First-principles data

Formula & Space group & System & Functional & P LVM energy (lowest of 3 modes, fixed host) [meV] & Energy quantum of the second-highest of the three localised phosphorus vibrations with the host held fixed [meV] & Energy of the highest of the three local vibrational modes of P in a frozen host lattice [meV] \\
\hline
ZrN (zirconium mononitride) & No. 225 & P at an interstitial site, most stable site, P takes a site of N and pushes that atom out, P next to 1 N, host N displaced off the lattice sites & r2SCAN meta-GGA & 55 & 55 & 68 \\